Simulation summary

crystal & case & theory & Si Bader charge, top atomic layer [e] & Bader charge of the Si atom in the second atomic layer [e] & q$_{Bader}$(Si), third atomic layer [e] & Bader charge of the Si atom in the fourth atomic layer [e] & q$_{Bader}$(Si), sixth atomic layer [e] \\
\hline
clean GaP (110) facet & neutral Si atom on P's site, surface cell area 1.25 nm² & r2SCAN+rVV10 & -0.19 & -0.17 & -0.20 & -0.17 & -0.17 \\